Computed values

Formula  Symmetry  System  Functional  Remark  Result
zinc(II) oxide (ZnO)  -  arsenic replacing oxygen  HSE06 hybrid DFT  a further charge may be stable; not checked against measurements  highest stable charge 3 e; lowest stable charge -1 e
wurtzite cadmium sulphide  -  aluminum at an interstitial site  r²SCAN+rVV10 with HSE06 band edges  a further charge may be stable; a lower state may be missing; the guest may have taken a host atom's site  highest stable charge 3 e
t-zirconium dioxide  -  iridium replacing zirconium  r²SCAN with HSE06 band edges  a further charge may be stable  highest stable charge 7 e; lowest stable charge -3 e
monoclinic ordered In<sub>0.125</sub>Al<sub>0.875</sub>N  No. 8  nickel replacing aluminum, ordered-alloy cell, site 2a, N coordination number 4, mean interatomic distance to these N atoms 1.91 Å  DD-RSH-CAM  this method missed its lab check  highest stable charge 1 e; lowest stable charge -1 e
4H-silicon carbide  No. 186  barium replacing silicon, site 2a, first coordination shell 4 × C, average site–C distance 1.88 Å  HSE06 hybrid DFT  -  highest stable charge 2 e; lowest stable charge -2 e
ferroelectric LN  No. 161  hydrogen replacing oxygen  HSE06 hybrid DFT  a further charge may be stable; this method missed its lab check  highest stable charge 3 e; lowest stable charge 0.00 e
zinc-blende InP  F-43m  interstitial B  DD-RSH-CAM  a lower state may be missing; this method missed its lab check  highest stable charge 3 e; lowest stable charge 0.00 e
rhombohedral indium gallium zinc oxide (ZnInGaO<sub>4</sub>)  No. 160  iridium replacing gallium  HSE06 hybrid DFT  a charge may not be stable; the carriers may be the host's own  highest stable charge 3 e
ceria (cerium dioxide)  -  arsenic at an interstitial site  DD-RSH-CAM  a lower state may be missing; this method missed its lab check  highest stable charge 5 e; lowest stable charge -1 e
alpha-silicon nitride  -  erbium replacing silicon, Wyckoff position 6c, coordinated by 4 N at an average distance of 1.74 Å  HSE06 hybrid DFT  not checked against measurements  highest stable charge 1 e; lowest stable charge -1 e
zircon-type hafnium orthosilicate  -  phosphorus replacing hafnium  r²SCAN with HSE06 band edges  a further charge may be stable; this method missed its lab check  highest stable charge 1 e; lowest stable charge -3 e
Dy2O3  Ia-3  interstitial Mo  HSE06 hybrid DFT  a lower state may be missing; a further charge may be stable; this method missed its lab check  highest stable charge 6 e; lowest stable charge 0.00 e
rhombohedral BTO  -  carbon at an interstitial site  HSE06 hybrid DFT  a lower state may be missing; a further charge may be stable; this method missed its lab check  highest stable charge 4 e; lowest stable charge -2 e
gamma-indium monoselenide  No. 160  titanium at an interstitial site  r²SCAN+rVV10 with HSE06 band edges  a lower state may be missing; a further charge may be stable  highest stable charge 2 e; lowest stable charge 0.00 e
rutile stannic oxide  No. 136  gold replacing tin  HSE06 hybrid DFT  a lower state may be missing; a further charge may be stable  highest stable charge 1 e; lowest stable charge -1 e
zinc-blende Ge<sub>0.5</sub>Si<sub>0.5</sub>  -  scandium replacing germanium  HSE06 hybrid DFT  not checked against measurements  highest stable charge 0.00 e; lowest stable charge -1 e
2H-molybdenum disulphide  No. 194  iridium replacing molybdenum  DD-RSH-CAM  -  highest stable charge 1 e; lowest stable charge -1 e
anatase titania  -  manganese at an interstitial site  r²SCAN with HSE06 band edges  a lower state may be missing; the carriers may be the host's own; a charge may not be stable; a further charge may be stable  highest stable charge 6 e
orthorhombic GeAsSe  No. 52  chlorine at an interstitial site  DD-RSH-CAM  a lower state may be missing; this method missed its lab check  highest stable charge 1 e; lowest stable charge -1 e
zinc-blende ZnSe  F-43m  interstitial Co  HSE06 hybrid DFT  a lower state may be missing; a further charge may be stable; this method missed its lab check  highest stable charge 2 e; lowest stable charge 0.00 e
CuAu-ordered Ga<sub>0.5</sub>Al<sub>0.5</sub>As  -  copper at an interstitial site, ordered alloy  HSE06 hybrid DFT  a lower state may be missing; this method missed its lab check  highest stable charge 1 e; lowest stable charge 0.00 e
2H-tungsten diselenide  -  strontium replacing tungsten  HSE06 hybrid DFT  a further charge may be stable  highest stable charge 0.00 e; lowest stable charge -2 e
hexagonal lanthana  -  bismuth replacing lanthanum  r²SCAN with HSE06 band edges  a further charge may be stable  highest stable charge 0.00 e; lowest stable charge -4 e
anosovite-type tantalum(V) nitride  -  hydrogen replacing nitrogen, 8f Wyckoff site, 3 Ta neighbours, mean distance 2.01 Å  r²SCAN with HSE06 band edges  a further charge may be stable  highest stable charge 2 e; lowest stable charge 0.00 e
sellaite (magnesium fluoride)  -  phosphorus at an interstitial site  HSE06 hybrid DFT  a lower state may be missing; a further charge may be stable; this method missed its lab check  highest stable charge 5 e; lowest stable charge -3 e
alpha-germanium monotelluride  -  niobium replacing germanium  r²SCAN+rVV10 with HSE06 band edges  a charge may not be stable; this method missed its lab check  highest stable charge 2 e